Simulation summary

Task: estimate the PBEsol on HSE06 geometries result for a substitutional Be atom in cubic diamond (C) (charge -1, spin 1/2, about C3v symmetry, nucleus: Be with 4 C at 1.63 to 1.79 Å, part of the defect, 1.79 Å from the atom with the most spin).
Answer: ⁹Be isotropic hyperfine interaction constant a -3.09 MHz, ⁹Be dipolar HFC constant A$_{dip}$ (A∥ = A$_{iso}$ + 2A_dip) -3.13 MHz, ⁹Be quadrupole coupling constant 1.77 MHz and spin density integrated over the atom's Voronoi cell 0.106 electrons

Q: What does r2SCAN+rVV10 give for the reaction Si-N + H2 → Si-H + H-N of one molecule with one Si-N bond in amorphous Hf2Si2O5N2 (at one 1.69 Å bond picked as typical, with the attacked Si bonded to 2 O and 2 N, and the leaving N to 3 Si at angles of 120° and 151° to the bond) (remark: a learned potential made the glass)?
A: The computed band gap at Γ of the host cell before the molecule is added is 3.14 eV and the computed band gap E$_{g}$ of the simulation cell (Γ point, pre-reactive complex) is 3.14 eV.